DFT results

Crystal & Case & Functional & Remark & Excess energy of the P↑ state over the P↓ state [J/m2] \\
\hline
a shorted capacitor of polar (Pca21) Hf0.5Zr0.5O2 (001) between Ti-ended TiN(111) electrodes & 8 cation planes thick, ordered alloy, rock-salt TiN strained to fit the film, abrupt single-domain model, polarization counted from cubic fluorite, with 1/2 H added for each outermost cation at its top interface & spin-polarized r2SCAN+rVV10 on geometries relaxed without spin & not checked against measurements & -0.02 \\